formula; space group; theory; result
Co1 Ga1 La5; C2/c; DFT (r2SCAN); "ρλ along the worst axis 42.8 ×10⁻¹⁶ Ω m²; spin polarization of the current 3 %"
Ba1 Ca1 Ga1 Ni1; R3m; r2SCAN+rVV10; ρλ along the worst axis 55.4 ×10⁻¹⁶ Ω m²
Al2 Mn1 Zr1; Cmcm; DFT (r2SCAN); "ρλ along the worst axis 34.7 ×10⁻¹⁶ Ω m²; spin polarization of the current 29 %"
Ni3 Zn9 Zr2; C2/c; DFT (r2SCAN); ρλ along the worst axis 30.3 ×10⁻¹⁶ Ω m²
Y3Ge5; P-62c; DFT (r2SCAN); ρλ along the worst axis 39.4 ×10⁻¹⁶ Ω m²
Mo1 Ta1 Ti1; Cmcm; DFT (r2SCAN); ρλ along the worst axis 15.7 ×10⁻¹⁶ Ω m²
Ag1 Ga1 V1; P4/nmm; DFT (r2SCAN); ρλ along the worst axis 420 ×10⁻¹⁶ Ω m²
Au5 Ge1 Mg1; P4/mmm; DFT (r2SCAN); ρλ along the worst axis 10.8 ×10⁻¹⁶ Ω m²
Ge1 Nb1 Rh1; P-6m2; DFT (r2SCAN); ρλ along the worst axis 44.1 ×10⁻¹⁶ Ω m²
Ca2Co7; R-3m; DFT (r2SCAN); "ρλ along the worst axis 26.5 ×10⁻¹⁶ Ω m²; spin polarization of the current 71 %"
Ge2 Ru2 Tm1; I4/mmm; DFT (r2SCAN); ρλ along the worst axis 18.9 ×10⁻¹⁶ Ω m²
Ag2 Au3 Zn2; Immm; DFT (r2SCAN); ρλ along the worst axis 15.2 ×10⁻¹⁶ Ω m²